Simulation summary

At the r2SCAN+rVV10 level, the reaction OctPO3H2 → C8H18O3P* + H* (by O-H scission; OctPO3H2 = octylphosphonic acid) on a-HfO2 (6.7 OH/nm²) (2.39 nm² of surface per supercell) (remark: one patch of a glass that a learned potential made) shows an atoms-in-molecules (AIM) charge of the reacting Hf atom at the transition state of 2.77 e and an atoms-in-molecules (AIM) charge of the reacting H atom at the transition state of 0.64 e.